{"compound": "monoclinic Zr2CoPdZn", "space_group": "P21/m", "method": "r2SCAN meta-GGA", "universal anisotropic index": 1.8}
{"compound": "monoclinic Zr2Mn3Al", "space_group": "C2/m", "method": "r2SCAN meta-GGA", "universal anisotropic index": 0.07}
{"compound": "MgNb4Ru5", "space_group": "P4/mmm", "method": "r2SCAN meta-GGA", "universal anisotropic index": 0.26}
{"compound": "rhombohedral LaNb6Sn5", "space_group": "R-3m", "method": "r2SCAN meta-GGA", "universal anisotropic index": 0.27}
{"compound": "tetragonal RuPd4Pt5", "space_group": "P4/mmm", "method": "r2SCAN meta-GGA", "universal anisotropic index": 0.35}
{"compound": "tetragonal V2WFe", "space_group": "P4/mmm", "method": "r2SCAN meta-GGA", "universal anisotropic index": 0.60}
{"compound": "trigonal PdCrIrO6", "space_group": "P-31c", "method": "r2SCAN meta-GGA", "universal anisotropic index": 0.55}
{"compound": "cubic VWCr2", "space_group": "Fm-3m", "method": "r2SCAN meta-GGA", "universal anisotropic index": 0.85}